| Formula | Symmetry | System | Functional | Remark | Result | observed |
|---|---|---|---|---|---|---|
| NiCu | P-6m2 | - | SevenNet-l3i5 (machine-learned potential) | - | atomic volume 11 Å³/atom | - |
| dipotassium oxide (K2O) | P-3 | nitrogen substitutional on oxygen (N_O) (6-fold site), site fraction 1/9 | PBE | - | M_tot per cell 1 Bohr magnetons | - |
| NiAs-type scandium monotelluride | P6_3/mmc | yttrium substitutional on scandium (Y_Sc), doped at 1 in 18, biaxially strained by +1% in the (0001) plane | r²SCAN | - | electronic density of states near the Fermi level (within about 0.4 eV) 0.682 states/eV per atom | - |
| c-boron arsenide | - | (110) facet, d_slab = 10.1 Å | HSE06@PBE | - | valence band maximum below the vacuum level 5.5 eV | - |
| W3Ge2Si4 | Fmm2 | (010) surface, 13.9 Å film | PET-OMAD-S (machine-learned potential) | - | specific surface energy 1.8 J/m² | - |
| ordered CdSe0.5Te0.5 | R3m | (11-20) facet, d_slab = 4.5 Å | PBE | - | valence band maximum below the vacuum level 5.5 eV | - |
| ω-Zr | P6/mmm | (0001) surface, 5.2 Å film | r²SCAN | - | E_vac − E_F 3.7 eV | Zr (P63/mmc): work function 4 eV (polycrystal, preferred literature value) |
| ordered W0.5Mo0.5Si2 | C2/m | (100) facet, d_slab = 7.8 Å | RPBE | doubtful: it includes the strain energy of another functional's geometry | specific surface energy 2.4 J/m² | - |